Calculated properties

NbSe2Br2 (No. 12)
functional: HSE06+D3
calculated E_gap: 1.89 eV

TaNbC2(001) surface (No. 141), film thickness 8.9 Å
functional: HSE06
calculated E_gap: 0.00 eV

In2SeS (No. 31), atomically thin sheet, 2L
functional: HSE06+D3
calculated E_gap: 2.07 eV

La6In2Al (P-62m), (10-10) surface, 21.9 Å film
functional: HSE06
calculated E_gap: 0.00 eV